Calculated properties

r2SCAN+rVV10 predicts that diamond(100)-(2×1), with one H on each dimer atom, after adsorbing 2.0 O per nm² (1.01 nm² cell) (remark: a rebuilt layer, which a real surface needn't reach; from a provisional projection) has a mean O-C ICOHP for added O bonded to 2 C of -11.52 eV and an average O–C ICOBI of added O atoms coordinated to 2 C of 0.93.